First-principles data

[DD-PBE0 on HSE06 geometries] diamond cubic Si in Fd-3m, (Se_Si + Zn_Si) complex, charge +1, spin 1/2, about Cs symmetry, nucleus: Se with 3 Si at 2.44 to 2.45 Å and 1 Zn at 2.62 Å, part of the defect, 3.99 Å from the atom with the most spin (remark: probably depends on the cell's size; the isotropic part lacks core polarization): A_iso(⁷⁷Se) = -9.93 MHz, ⁷⁷Se dipolar hyperfine constant T (A∥ = A_iso + 2T) = 3.02 MHz